[HSE] ZrAl3 in Pm-3m, at 12 GPa (remark: without LO-TO splitting): maximum zone-center phonon frequency (no LO-TO splitting) = 382 1/cm
[r²SCAN] beta-beryllia (remark: without LO-TO splitting): maximum zone-center phonon frequency (no LO-TO splitting) = 989 1/cm [measured: BeO (bromellite, P63mc): highest zone-centre phonon = 1097 cm⁻¹ (Raman)]
[Tersoff (force field)] ordered Si₀.₁₂₅Ge₀.₈₇₅ in P4̄m2, -1% uniaxial strain along [110] (remark: without LO-TO splitting): maximum zone-center phonon frequency (no LO-TO splitting) = 434 1/cm
[SevenNet-0 (machine-learned potential)] SrAg2Se2 in I4/mmm (remark: without LO-TO splitting): maximum zone-center phonon frequency (no LO-TO splitting) = 154 1/cm